| formula | space group | case | theory | result | observed |
|---|---|---|---|---|---|
| Li4Au2InSn | P-4m2 | - | DFT-r2SCAN | modulus of rigidity (G) 25 GPa; E 66 GPa | - |
| La2SrSi2O8 | R-3m | - | r2SCAN+rVV10 | formation energy -3.52 eV per atom | - |
| Cs2BiSb | P21/c | temperature: 300 | r2SCAN+rVV10 | maximum directional lattice thermal conductivity at room temperature from the Boltzmann transport equation with r2SCAN 0.50 W/mK; κL (avg., isotopically pure, 300 K, r2SCAN-BTE) 0.39 W/mK; four-phonon scattering fraction for heat-carrying modes at room temperature from the Boltzmann transport equation with r2SCAN 10.0 %; phonon mean free path at which the normalized cumulative κL reaches 0.5 (BTE with r2SCAN, T = 300 K) 11.9 nm; lattice thermal conductivity κa at room temperature from r2SCAN BTE calculations 0.34 W/mK; b-axis lattice thermal conductivity at room temperature from the Boltzmann transport equation with r2SCAN 0.50 W/mK | - |
| Na3Sc3Zr2O6N2 | R-3m | - | r2SCAN+rVV10, from the optical spectrum | free-carrier plasma energy 3.48 eV | - |
| Ti6Ge2N9 | R-3m | - | DFT-r2SCAN | formation energy -1.40 eV per atom | - |
| tungsten disulfide | Pnnm | - | r2SCAN+rVV10 | density 8.12 g/cm^3; energy above the convex hull of competing phases 389 meV atom⁻¹; E_coh per atom 5.38 eV per atom; DOS at EF 0.44 per eV per atom | WS2 (P63/mmc): density = 7.4 g/cm³, cohesive energy = 5.71 eV per atom (heats of formation) |
| NbAu4 | I4/mmm | - | DFT-r2SCAN | total magnetic moment per atom 0.00 Bohr magnetons per atom | - |
| Ga2PtO5 | C2/m | - | DFT-r2SCAN | modulus of rigidity (G) 54 GPa; E 140 GPa | - |
| WBi2Ag2O7 | Cc | - | HSE06 with spin-orbit coupling | HSE06+SOC band gap 2.52 eV; VB-edge spin splitting Δv from HSE06 25 meV; HSE06 k-linear spin-splitting coefficient at the VBM 0.26 eV Å; proportion of Rashba-type spin texture at the VB edge calculated with HSE06 55 %; HSE06 share of the spin texture along one axis near the VBM 98 %; HSE06-calculated overall uniaxial share of spin polarisation at the valence band edge 98 % | - |
| lithium vanadium disulfide | P63/mmc | temperature: 300 | DFT-r2SCAN | four-phonon scattering fraction for heat-carrying modes at room temperature from the Boltzmann transport equation with r2SCAN 10.2 %; phonon mean free path at which the normalized cumulative κL reaches 0.5 (BTE with r2SCAN, T = 300 K) 20.8 nm | - |
| SnGaAgSiP4 | I-4 | (102) facet | DFT-r2SCAN | γ_surf 0.82 J m-2 | - |
| Bi4CuRh4SnIr3Te3Se8 | R3 | temperature: 300 | r2SCAN+rVV10 | lattice thermal conductivity along the c axis at room temperature (BTE, r2SCAN) 2.83 W/mK | - |